Computed values

Calculations on an H atom (of a hydroxyl; nearest O at 0.999 and 1.68 Å; its O has In at 2.18 Å (which has 5 O), In at 2.26 Å (5 O), In at 2.28 Å (5 O)) at interstitial H (charge +1; as a hydroxyl; nearest metals In at 2.5 Å, In at 2.5 Å, Zn at 2.6 Å, In at 2.7 Å and In at 2.7 Å) in low-density amorphous structure of InGaZnO4 at 4.75 grams per cubic centimetre with HSE06 on r2SCAN geometries (remark: such values missed their lab check, which had only other elements; a learned potential made the glass) yield a ²H NMR quadrupolar coupling parameter C_Q of 0.192 MHz and a η (EFG) of 0.05.